DFT results

## bare Co(0001) slab, Cl atom (bonded to Mo, and to 3 Co of the surface) of intact adsorbed MoOCl4, coverage 1.19 × 10¹⁴ cm⁻²
r2SCAN on r2SCAN+rVV10 geometries results
remark: at best metastable, as a reacted form is lower
Bader charge of Cl (ground state): -0.56 e
Bader charge of Cl (with the core hole, counting its charge): -0.06 e
adsorbate's gain of Bader electrons with the core hole (which overstates the charge transfer): 0.65

## Ir(111), with a quarter layer of O in fcc hollows (2×2), Cl atom (bonded to Ga; one of 2 alike) of intact adsorbed GaCl3, coverage 0.98 per nm²
r2SCAN on r2SCAN+rVV10 geometries results
remark: at best metastable, as a reacted form is lower
Bader charge of Cl (ground state): -0.55 e
Bader charge of Cl (with the core hole, counting its charge): 0.10 e
adsorbate's gain of Bader electrons with the core hole (which overstates the charge transfer): 0.40

## amorphous HfO2 bearing 6.7 OH groups per square nanometer, Cl atom (in Cl5W; bonded to W; Cl-W 2.34 Å) of reacted WCl6 (split into Cl5W (on Hf and O) and Cl (on Hf)), coverage 0.84 × 10¹⁴ cm⁻²
r2SCAN on r2SCAN+rVV10 geometries results
remark: one small patch, and a learned potential made the glass; other products may be lower; less sure, as electrons probably drifted into a level that the hole pulls down
Bader charge of Cl (with the core hole, counting its charge): 0.09 e
adsorbate's gain of Bader electrons with the core hole (which overstates the charge transfer): 0.24